First-principles data

[DFT (PBEsol)] Li2CPN (Fmm2): enthalpy of mixing ΔH_mix from the I4/mmm end members Li2CN2 and Li2CP2 = 61.44 meV atom⁻¹